First-principles data

According to PBEsol, Sc4CSeS2 (F222) has a density of states within about 0.4 eV of the Fermi level of 0.353 states/eV per atom and an energy relative to the I4/mmm order of 19.33 meV/atom.

At the PET-OMAD-S (machine-learned potential) level, Al7Sb5As2 (R3m) (+1% (0001) biaxial strain) shows a volume of 28 Å³ per atom.

At the HSEsol level, Gd3ZrO (P-4m2) shows a density of states within about 0.4 eV of the Fermi level of 0.664 states/eV per atom and a largest spin moment on one atom of 7.129 μB.

According to r²SCAN, Al4GaSb5 (I-4) has a volume of 29 Å³ per atom.